Simulation summary

With transition-state theory on ωB97M-V//r2SCAN+rVV10, we obtain for the reaction O-SiHMe(OEt)* + O3 → O-SiH(OEt)(OOOMe)* (oxidant's insertion; following O-H* + SiHMe(OEt)2 → O-SiHMe(OEt)* + EtOH; the grafted Si is bonded to one O of the surface) on hydroxylated (101) surface of α-cristobalite SiO₂, 4.9 OH nm⁻², all single silanols (1.63 nm² surface cell) (remark: not checked against measurements; a lower path may exist; one determinant describes ozone poorly) a log10 k (s⁻¹) for barrier crossing from the adsorbed state, 300 °C of 0.7 and a log10 k (s⁻¹) for barrier crossing from the adsorbed state, 400 °C of 2.3. With r2SCAN+rVV10, we obtain for polar Pca2₁ ZrO₂ with cation-site fractions of 3.12% Sr and 6.25% Ta (zero external stress, single Zr₂₉Ta₂SrO₆₄ SQS cell, concerted ferroelectric switching by O migration across the cation layers via Pbcm) a mean distance moved by the anions relative to the cations of 0.697 Å and an effective charge of an anion over its travel of -2.02 e. Calculations on Cl diffusion along the bcc W Σ3[1-10](112) STGB with GGA-PBEsol (remark: the same calculation in r2SCAN missed its lab check; metastable, as the host can rebuild around the defect) yield a Cl interstitial(cy) migration barrier along [1-10] of 1.48 eV and a Cl interstitial(cy) migration barrier along [11-1] of 1.39 eV. Calculations on perovskite BaTiO3 with 1 Al for Ti and 1 interstitial H in 8 formula units (lowest arrangement found, stress-free, space group P1, pseudocubic axes a ≤ b ≤ c) with DFT-LDA (remark: the same calculation in PBEsol on the r2SCAN+rVV10 structure missed its lab check) yield an optical dielectric constant ε_opt (E ∥ a) of 6.04, an ε∞ (E ∥ b) of 5.95 and an optical permittivity ε∞ along c of 5.80. With PW6B95-D3(BJ)//ωB97X-D3(BJ), we obtain for the gas-phase reaction Nb(CH₃)₃Cl₂ + HI → Nb(CH₃)₂Cl₂I + CH₄ (remark: the same calculation in ωB97M-V missed its lab check on activation energies) an enthalpy of the singlet transition state relative to the separated reactants at 298 K of 29.5 kJ/mol. With DD-r2SCAN, we obtain for sulfur on the nitrogen site neighboring lithium on the gallium site in wurtzite gallium mononitride (ground-state configuration in each charge state) (remark: not checked against measurements) a relaxation volume at charge +1, Fermi level at the top of the valence band of 12.6 Å^3, a V_rel (q = +1, EF = CBM) of 18.7 Å^3, a slope of defect formation energy vs. (001) biaxial tensile strain, charge state +1, Fermi level at VBM of -336 meV/%, a dE_f/dε for uniaxial stress ∥ [100] (ε > 0 in tension, q = +1, EF = E_VBM, min. over orientations) of -117 meV/% and a strain coefficient of the formation energy (tension positive) for uniaxial loading along [100] with free lateral relaxation, most positive over orientations, charge +1, Fermi level at EV of -106 meV/%. Calculations on Pca2₁ HfO₂ with 3.12% Be on cation sites, compensated by vacancies on 1.56% of O sites (epitaxially strained to the (111) plane of the polar phase at +2% biaxial strain, in its own lowest-energy orientation, single Hf₃₁BeO₆₃ SQS) with r²SCAN (remark: not checked against measurements) yield a shortest axis of the pseudocubic unit cell of 5.073 Å, an intermediate pseudo-cubic cell parameter of 5.090 Å and a length of the longest pseudocubic cell edge of 5.296 Å. With RPBE-D3//r2SCAN+rVV10, we obtain for AlEt3 adsorbed on fluorinated bixbyite Y2O3(111), with 3.1 bridging F per nm² (molecular adsorption, coverage 0.52 nm⁻²) (remark: not checked against measurements; counts from the monomer, though the vapour can be largely dimers) an adsorption energy (negative if bound) of -2.16 eV. With r2SCAN+rVV10, we obtain for Ru substituting for Si at the coincidence interface of Si-terminated CoSi₂(111) with two sheets of graphene (lowest-energy configuration, one solute atom per 1.10 nm² of interface, 3:7 surface-cell coincidence, in-plane rotation of 10.9°, in-plane strains of 0.1% and 0.1% in the graphene) (remark: an idealized interface, with no sites tried inside the graphene) a nearest Si neighbor distance of the Ru solute of 2.40 Å, a nearest Co neighbor distance of the Ru solute of 2.61 Å, a Bader partial charge of the Ru impurity atom of -0.75 e and a volume of the Voronoi polyhedron around the Ru solute of 11.4 Å^3. Calculations on diffusion of the pair of substitutional Co and a vacancy on Al sites along the Σ3 (111)[1-10] symmetric tilt grain boundary in CsCl-type RhAl with r²SCAN (remark: not checked against measurements) yield an Em along [1-10] of 2.21 eV, an Em along [11-2] of 2.21 eV, a minimum migration barrier over directions, relative to the bulk value of -0.39 eV and a migration barrier in the easiest direction minus the bulk's, plus the segregation energy of -1.26 eV. With RPBE on r2SCAN geometries, we obtain for one impact of a neutral 75 eV Ar atom on adsorbate-free Mo(110) (perpendicular incidence, impact site 0.1 Å from the centre of the largest hollow among the top atoms, path missing one top Mo by 1.56 Å and another top Mo by 1.72 Å, slab temperature 0 K, at the time of peak projectile force) (remark: not checked against measurements; one trajectory, not a mean) a potential energy change ΔE_pot from the resting slab and far-off projectile of 45.95 eV. Calculations on a Si vacancy (charge 0; 0.7 Å into the Si0.5Ge0.5 from the interface; nearest its centre are Si at 2.0 Å, Si at 2.0 Å and Ge at 2.1 Å) in a stack of pseudomorphic Si0.5Ge0.5 on Si(001) with PBEsol on HSE06 geometries (remark: atoms' shifts narrowly missed their lab check; one small model of the interface) yield a defect-induced Si 2p XPS binding energy shift in the initial-state approximation, averaged over 4 atoms located 3.9 Å from the center of the defect of -0.08 eV, a defect-induced Ge 2p core-level binding-energy shift without final-state effects, for an individual atom 3.9 Å from the defect centre of -0.08 eV and a defect-induced Si 2p core-level binding-energy shift without final-state effects, for an individual atom 4.5 Å from the defect centre of 0.04 eV. With HSE, we obtain for an aluminum-on-arsenic antisite defect in B3 aluminium arsenide (total magnetic moment 3 μB for q = +1 and 2 μB for q = 0) a generalised configuration coordinate offset ΔQ between the +1 and 0 charge states of 2.13 amu^½ Å and a max. atomic displacement, +1/0 of 0.15 Å. Calculations on W diffusion along the (10-11)[1-210] symmetric tilt grain boundary in hcp Ru with GGA-PBEsol (remark: the same calculation in r2SCAN missed its lab check) yield an activation energy for migration of the W–vacancy pair on Ru sites along [1-210] of 2.08 eV and an activation energy for migration of the W–vacancy pair on Ru sites along [10-1-2] of 2.74 eV. With RPBE ΔSCF on r2SCAN+rVV10 geometries, we obtain for a Si atom (in C6H18N3Si; bonded to 3 N, and to 2 Pd of the surface) of reacted SiH(NMe2)3 (split into C6H18N3Si (on Pd) and H (on Pd)) on bare Pd(111) slab (θ = 0.95 nm⁻²) (remark: not checked against measurements; other products may be lower) a core-level Si 2p3/2 binding-energy shift (relative to Si bonded to H and 3 N in gaseous SiH(NMe2)3, after adding the adsorbate-free surface's work function) of -0.14 eV. Calculations on an O atom (of a hydroxyl; neighbours Zn at 1.98 Å (which has 4 O), In at 2.17 Å (6 O), Zn at 2.19 Å (5 O); H at 1.013 Å; 1.01 Å from the defect) at interstitial H (charge +1; as a hydroxyl; nearest metals Zn at 2.4 Å, Zn at 2.5 Å, In at 2.5 Å, Ga at 2.7 Å and In at 2.7 Å) in amorphous phase of In-Ga-Zn-O with 2:1:3 cation stoichiometry (broadened by 1 eV, energy scale aligned to the experimental peak of ZnO) with LAK with a full core hole on r2SCAN geometries (remark: such values missed their lab check; a learned potential made the glass; includes a lasting rearrangement of the glass) yield an O K-edge absorption onset at a cross section of 0.25 Mb of 533.29 eV, a centre of gravity of the oxygen K-edge X-ray absorption spectrum over 528–548 eV of 539.73 eV, an energy of the 1st of 3 peaks in the oxygen K-edge X-ray absorption spectrum of 534.7 eV, an O K-edge NEXAFS peak energy (2nd peak out of 3) of 537.8 eV and a position of the 3rd of 3 oxygen K-edge X-ray absorption peaks of 540.6 eV.